Simulation summary

According to r2SCAN+U+rVV10 shifted to the HSE06 gap, Cl<sub>6</sub>Mn<sub>2</sub>Sr (P-31m) has a n<sub>o</sub>(589 nm) of 1.78 and a refractive index for 589 nm light polarised parallel to the c-axis of 1.77. According to r2SCAN meta-GGA, Ru-99 Mossbauer data on MgRu<sub>3</sub>V<sub>2</sub> (P4/mmm) has an average isomer shift relative to Ru metal of -0.03 mm/s.